Computed values

Q: What does DD-r²SCAN give for Tc on Si's site in zinc-blende SiGe [F-43m] (an ordered alloy, in its lowest form at each charge) (remark: not checked against measurements)?
A: The relaxation volume ΔV_rel of the -1 charge state, Fermi energy at the valence band edge is 2.0 Å3, the relaxation volume in charge state -1 with the Fermi level at the conduction band minimum is 4.6 Å3, the ∂E^f/∂ε_biax, (001) plane, tensile ε > 0, q = -1, EF = VBM is -14 meV/% and the slope of defect formation energy vs. tensile strain, uniaxial stress along [110], charge -1, Fermi level at the valence band edge is -7 meV/%.

Q: What does r²SCAN on r²SCAN+rVV10 geometries give for an unsupported (111) nanosheet comprising 6 cationic layers of m-Hf0.5Zr0.5O2 (P21/c) (Hf and Zr in alternate planes, bare, 2 La on Hf sites and 1 O vacancy per 49 Å² cell, dopants in the second cation layer) (remark: the same calculation in r2SCAN+rVV10 missed its lab check)?
A: The segregation energy relative to the film center (negative if favorable) is -0.726 eV per La.

Q: What does HISS give for zinc substituting for indium complexed with a vacancy on the indium sublattice in bixbyite In2O3 [Ia-3] (on In bonded to 6 O at 2.18 Å on average and In bonded to 6 O at 2.19 Å on average, magnetization 0 μB per cell at charge -2 and 1 μB per cell at charge -3, not the lowest-energy form at charge -2) (remark: one charge is never the lowest (negative U); a lower electronic state was found; the pair isn't bound at some charges; one vibration describes it poorly; from an extrapolated curve; such values missed their lab check)?
A: The Huang–Rhys factor on the q = -3 potential energy surface, starting from the q = -2 structure is 140.

Task: estimate the TASK result for P on Ge's site with added H near the interface of pseudomorphic Si0.5Ge0.5 on Si(001) (3.5 Å into the Si0.5Ge0.5 from interface 1) (remark: one site in one model; one charge is only metastable; the passivant doesn't stay bonded at the defect; the same calculation in HSE06 missed its lab check).
Answer: thermodynamic charge-state transition energy (+2/+1) from the valence band top of Si0.5Ge0.5 -0.28 eV, thermodynamic charge-state transition energy (+2/0) from the valence band top of Si0.5Ge0.5 -0.34 eV and thermodynamic charge-state transition energy (+1/0) from the valence band top of Si0.5Ge0.5 -0.40 eV

Q: What does r²SCAN+rVV10 give for a C atom (in C5H7O2; bonded to 3 H and C; one of 2 alike) of reacted acetylacetone (enol) (split into C5H7O2 (on Al) and H (on O)) on hydroxylated α-Al2O3(1-102), with 4.1 terminal OH and 4.1 bridging OH per nm² (coverage 0.82 per nm²) (remark: other products may be lower)?
A: The internuclear distance of the carbon-hydrogen bond is 1.09 Å, the interatomic distance between bonded C atoms is 1.51 Å and the height along the surface normal, measured from the adsorbate-free slab's topmost heavy atom is 2.5 Å.

Task: estimate the PBEsol on HSE06 geometries result for carbon substituting for nitrogen complexed with magnesium substituting for aluminum in w-AlN (charge 0, spin 1, about Cs symmetry, nucleus: Al with 3 N at 1.86 to 1.90 Å and 1 C at 1.95 Å, 1.95 Å from the atom with the most spin) (remark: the ground state is unsure).
Answer: ²⁷Al quadrupolar coupling constant 4.04 MHz and ∫(ρ↑ − ρ↓) dV over the atom's Voronoi cell 0.011 electrons

Task: estimate the DD-r²SCAN result for Bi on Ti's site in anatase TiO2 [I41/amd] (net spin 1 μB at charge 0 and 0 μB at charge -1) (remark: one charge is never the lowest (negative U); the host also self-traps holes; such values missed their lab check).
Answer: photoluminescence linewidth at 0 K for recombination of a valence-band hole with the defect in charge state -1 0.55 eV

Q: What does r²SCAN with HSE06 band edges give for yttrium substituting for tellurium in alpha-TeO2 [P41212] (growth conditions chosen to minimise the dopant's formation energy, chemical potentials of -9 eV (Y) and -0.97 eV (Te) referenced to the elements) (remark: not converged with the cell's size; not checked against measurements)?
A: The defect formation energy ΔHD,q (q = +1, EF = EV) is 1.06 eV.

Q: What does RPBE on rescaled PBEsol geometries give for a large single-layer 2D island on the (100) terrace of Cu [Fm-3m] (non-reconstructed, 0 K Wulff shape, step directions considered: [010] and [011]) (remark: the same calculation in r2SCAN+rVV10 missed its lab check)?
A: The proportion of the island's total edge length in steps running along [010] is 6 %.

Task: estimate the r²SCAN result for interstitial boron in Ta4N5 [I4/m] (lowest-energy site, B coordinated by 3 N, B from B2H6 with H2 released) (remark: not checked against measurements).
Answer: E_sol (no ZPE) 3.05 eV and ZPE-corrected solution energy 2.76 eV

Task: estimate the r²SCAN result for a single C atom inserted into amorphous W64B20N16 (single model cell, deepest site, distances to W of 2.12, 2.12, 2.13, 2.13, 2.21, 2.21 Å, excluding zero-point vibrations) (remark: not checked against measurements; a cell of the glass isn't fully settled; a learned potential made the glass).
Answer: solution energy at the most stable site per atom, relative to diamond -0.27 eV

Task: estimate the PBEsol on HSE06 geometries result for interstitial silver in β-Si3N4 (charge -2, spin 1/2, about Cs symmetry, nucleus: Si with 4 N at 1.80 to 1.92 Å and 1 Si at 2.37 Å, with the most spin, mean of 2 alike) (remark: this charge is never the stable one; the isotropic part lacks core polarization).
Answer: Fermi-contact hyperfine coupling a for silicon-29 -163 MHz and ²⁹Si anisotropic HFCC A_aniso (A∥ = A_iso + 2A_aniso) -20.2 MHz